D0a NbNi3 was studied in anisotropic Eliashberg theory in PBEsol, where its superconducting temperature by anisotropic Eliashberg theory equals 0.0 K.